Computed values

crystal; space group; system; theory; molecular CH₄ adsorption energy (DFT, r2SCAN) [eV]
Sc2Ag2Zn15; R-3m; (0001) surface; r2SCAN; -0.13
Y₃Sc₂Ge₃ (0001) surface; P6₃/mcm, no. 193; -; r2SCAN; -0.35
Nb₃O (10-14) surface; R-3c, no. 167; -; r2SCAN; -0.21
ordered CdTe₀.₇₅Se₀.₂₅ (010) surface; Pmm2, no. 25; -; r2SCAN; -0.12
HfVAs; Pnma; (210) surface; r2SCAN; -0.22
AgCd₂InS₄ (010) surface; Cm, no. 8; -; r2SCAN; -0.15
Ba₅Ga₅Sn (0001) surface; P-6m2, no. 187; -; r2SCAN; -0.12
AgHg₂GaSe₄ (102) surface; I-42m, no. 121; -; r2SCAN; -0.09
NdSe₂ (100) surface; P2₁/c, no. 14; -; r2SCAN; -0.11
Hf₂NiGe (10-1) surface; P2₁/m, no. 11; -; r2SCAN; -0.21
YHf₂N₃ (10-1) surface; C2/m, no. 12; -; r2SCAN; -0.15
AgZn₂GaSe₄ (102) surface; I-42m, no. 121; -; r2SCAN; -0.10
ScCu₅Ga₇ (001) surface; Imm2, no. 44; -; r2SCAN; -0.20
Ta₅Ni₈ (0001) surface; R-3m, no. 166; -; r2SCAN; -0.26
Sc₂Pd₃Sn (0001) surface; P-3m1, no. 164; -; r2SCAN; -0.10
Y₁₂Co₆Te (110) surface; Im-3, no. 204; -; r2SCAN; -0.19
Li₄Ho₃Sn₄ (011) surface; Immm, no. 71; -; r2SCAN; -0.27
BaCuGa₂ (010) surface; Cmcm, no. 63; -; r2SCAN; -0.13
Ba5Bi3O; I4/mcm; (100) surface; r2SCAN; -0.16
Sc5Ge3; P63/mcm; (10-12) surface; r2SCAN; -0.24
PrAuGa2; R-3m; (02-21) surface; r2SCAN; -0.29
NaCl-type ScO (100) surface; -; -; r2SCAN; -0.09
Cu₂InAlS₄ (100) surface; I-4, no. 82; -; r2SCAN; -0.14
AlWO₄ (20-1) surface; C2/m, no. 12; -; r2SCAN; -0.18
PbMo₆S₈ Chevrel phase (10-11) surface; -; -; r2SCAN; -0.21
ScZr₂N₃ (103) surface; Immm, no. 71; -; r2SCAN; -0.13
Er₂Ir₂Al (001) surface; Immm, no. 71; -; r2SCAN; -0.13
Rb6AlSb3; P21/m; (10-1) surface; r2SCAN; -0.10
Ba2Zn4SnSi3; P4mm; (103) surface; r2SCAN; -0.15
La₃SiBr₃ (110) surface; I4₁32, no. 214; -; r2SCAN; -0.26
Co₂SiO₄ (100) surface; Pnma, no. 62; -; r2SCAN; -0.31
DyNi₄As₃ (102) surface; P4/mmm, no. 123; -; r2SCAN; -0.16